According to DD-r2SCAN, a defect pair of a F-for-O substitution and the La vacancy in rhombohedral perovskite lanthanum aluminum oxide (in its lowest form at each charge) (remark: rough, as the host's stress is far from linear; not checked against measurements) has a lowest diagonal component of the elastic dipole tensor in its principal axes, for charge state -2 and a Fermi level at the valence band edge (positive if it swells the crystal) of -6.8 eV, an elastic dipole tensor, middle principal component, q = -2, E_F at VBM, positive if the defect expands the lattice of 0.6 eV and a P_max(q = -2, E_F = E_VBM), largest eigenvalue of the elastic dipole tensor (positive = expansion) of 4.6 eV. According to DD-r2SCAN, a defect pair of a S-for-O substitution and a Zr-for-Si substitution in quartz (silicon(IV) oxide) (No. 154) (in its lowest form at each charge) (remark: not checked against measurements) has a minimum principal component of the elastic dipole tensor for q = 0 (positive = expansive) of 2.3 eV, an intermediate eigenvalue of the elastic dipole tensor in charge state 0 (positive for lattice expansion) of 8.8 eV and a largest principal value of the elastic dipole tensor in charge state 0 (positive for lattice expansion) of 17.3 eV. At the hybrid DFT (HSE06) level, Al on Ge's site next to P on Ge's site in diamond-cubic Ge (Fd-3m) (in its lowest form at each charge) shows a minimum principal component of the elastic dipole tensor for q = 0 (positive = expansive) of -1.6 eV, an intermediate eigenvalue of the elastic dipole tensor in charge state 0 (positive for lattice expansion) of -1.3 eV and a largest principal value of the elastic dipole tensor in charge state 0 (positive for lattice expansion) of -1.3 eV. According to hybrid DFT (HSE06), a defect pair of a Mg-for-Zr substitution and a Nb-for-Zr substitution in monoclinic zirconium oxide (in its lowest form at each charge) (remark: not checked against measurements) has a lowest diagonal component of the elastic dipole tensor in its principal axes, for charge state -1 and a Fermi level at the valence band edge (positive if it swells the crystal) of -8.5 eV, an elastic dipole tensor, middle principal component, q = -1, E_F at VBM, positive if the defect expands the lattice of -5.8 eV and a P_max(q = -1, E_F = E_VBM), largest eigenvalue of the elastic dipole tensor (positive = expansion) of -3.2 eV. At the hybrid DFT (HSE06) level, a defect pair of a Ti-for-Al substitution and a Zr-for-Al substitution in aluminium nitride (AlN) (in its lowest form at each charge) (remark: the spin is unsure; not checked against measurements) shows a lowest diagonal component of the elastic dipole tensor in its principal axes, for charge state -1 and a Fermi level at the valence band edge (positive if it swells the crystal) of 1.7 eV, an elastic dipole tensor, middle principal component, q = -1, E_F at VBM, positive if the defect expands the lattice of 27.4 eV and a P_max(q = -1, E_F = E_VBM), largest eigenvalue of the elastic dipole tensor (positive = expansion) of 29.7 eV. According to DD-r2SCAN, a defect pair of a Be-for-B substitution and a Si-for-B substitution in boron nitride (BN) (No. 216) (in its lowest form at each charge) (remark: not checked against measurements) has a minimum principal component of the elastic dipole tensor for q = 0 (positive = expansive) of 21.3 eV, an intermediate eigenvalue of the elastic dipole tensor in charge state 0 (positive for lattice expansion) of 23.2 eV and a largest principal value of the elastic dipole tensor in charge state 0 (positive for lattice expansion) of 24.5 eV. At the hybrid DFT (HSE06) level, interstitial Sn in θ-Al2O3 (C2/m) (in the lowest form on its migration path) (remark: a rival form or path lies close; not checked against measurements) shows a minimum principal component of the elastic dipole tensor for q = 0 (positive = expansive) of 17.5 eV, an intermediate eigenvalue of the elastic dipole tensor in charge state 0 (positive for lattice expansion) of 33.0 eV and a largest principal value of the elastic dipole tensor in charge state 0 (positive for lattice expansion) of 56.3 eV. At the DD-r2SCAN level, a defect pair of an Y-for-Hf substitution and Cu in an interstitial position in baddeleyite-type hafnium dioxide (in its lowest form at each charge) (remark: the supercell may bias an open shell's anisotropy; not checked against measurements) shows a lowest diagonal component of the elastic dipole tensor in its principal axes, for charge state +1 and a Fermi level at the valence band edge (positive if it swells the crystal) of 10.0 eV, an elastic dipole tensor, middle principal component, q = +1, E_F at VBM, positive if the defect expands the lattice of 16.5 eV and a P_max(q = +1, E_F = E_VBM), largest eigenvalue of the elastic dipole tensor (positive = expansion) of 24.5 eV. According to DD-r2SCAN, a defect pair of a S-for-As substitution and a Zn-for-Ga substitution in gallium monoarsenide (GaAs) (in its lowest form at each charge) has a minimum principal component of the elastic dipole tensor for q = 0 (positive = expansive) of -2.4 eV, an intermediate eigenvalue of the elastic dipole tensor in charge state 0 (positive for lattice expansion) of -2.1 eV and a largest principal value of the elastic dipole tensor in charge state 0 (positive for lattice expansion) of -2.1 eV. At the DD-r2SCAN level, a defect pair of an Al-for-Ge substitution and a Ga-for-Ge substitution in rutile germanium oxide (No. 136) (in its lowest form at each charge) (remark: the supercell may bias an open shell's anisotropy; not checked against measurements) shows a minimum principal component of the elastic dipole tensor for q = 0 (positive = expansive) of -2.6 eV, an intermediate eigenvalue of the elastic dipole tensor in charge state 0 (positive for lattice expansion) of 9.4 eV and a largest principal value of the elastic dipole tensor in charge state 0 (positive for lattice expansion) of 16.8 eV. According to DFT (r2SCAN), Zn on In's site next to Zr on In's site in bixbyite In2O3 (Ia-3) (in its lowest form at each charge) (remark: not checked against measurements) has a minimum principal component of the elastic dipole tensor for q = 0 (positive = expansive) of -6.2 eV, an intermediate eigenvalue of the elastic dipole tensor in charge state 0 (positive for lattice expansion) of -4.9 eV and a largest principal value of the elastic dipole tensor in charge state 0 (positive for lattice expansion) of -4.7 eV. At the HSEsol level, Li on Ga's site next to Sn on Ga's site in β-Ga2O3 (C2/m) (in its lowest form at each charge) (remark: the supercell may bias an open shell's anisotropy; not checked against measurements) shows a minimum principal component of the elastic dipole tensor for q = 0 (positive = expansive) of 7.1 eV, an intermediate eigenvalue of the elastic dipole tensor in charge state 0 (positive for lattice expansion) of 10.3 eV and a largest principal value of the elastic dipole tensor in charge state 0 (positive for lattice expansion) of 11.6 eV. According to DFT (PBEsol), a defect pair of a P-for-Te substitution and the Te vacancy in cadmium(II) telluride (CdTe) (in the lowest form on its migration path) (remark: not checked against measurements) has a lowest diagonal component of the elastic dipole tensor in its principal axes, for charge state +1 and a Fermi level at the valence band edge (positive if it swells the crystal) of 2.3 eV, an elastic dipole tensor, middle principal component, q = +1, E_F at VBM, positive if the defect expands the lattice of 2.4 eV and a P_max(q = +1, E_F = E_VBM), largest eigenvalue of the elastic dipole tensor (positive = expansion) of 2.9 eV. At the hybrid DFT (HSE06) level, a defect pair of a Mg-for-Ga substitution and an O-for-P substitution in gallium monophosphide (GaP) (in its lowest form at each charge) (remark: not checked against measurements) shows a lowest diagonal component of the elastic dipole tensor in its principal axes, for charge state -2 and a Fermi level at the valence band edge (positive if it swells the crystal) of -10.2 eV, an elastic dipole tensor, middle principal component, q = -2, E_F at VBM, positive if the defect expands the lattice of -8.9 eV and a P_max(q = -2, E_F = E_VBM), largest eigenvalue of the elastic dipole tensor (positive = expansion) of 4.5 eV. At the hybrid DFT (HSE06) level, a defect pair of a F-for-N substitution and the Ga vacancy in gallium mononitride (GaN) (in its lowest form at each charge) (remark: the spin is unsure; not checked against measurements) shows a lowest diagonal component of the elastic dipole tensor in its principal axes, for charge state +1 and a Fermi level at the valence band edge (positive if it swells the crystal) of 4.8 eV, an elastic dipole tensor, middle principal component, q = +1, E_F at VBM, positive if the defect expands the lattice of 7.3 eV and a P_max(q = +1, E_F = E_VBM), largest eigenvalue of the elastic dipole tensor (positive = expansion) of 10.0 eV. At the DFT (r2SCAN) level, a defect pair of a Be-for-In substitution and the In vacancy in indium monophosphide (InP) (in the lowest form on its migration path) (remark: the pair may not be bound; this method missed its lab check) shows a lowest diagonal component of the elastic dipole tensor in its principal axes, for charge state -4 and a Fermi level at the valence band edge (positive if it swells the crystal) of -17.8 eV, an elastic dipole tensor, middle principal component, q = -4, E_F at VBM, positive if the defect expands the lattice of -17.1 eV and a P_max(q = -4, E_F = E_VBM), largest eigenvalue of the elastic dipole tensor (positive = expansion) of -15.8 eV.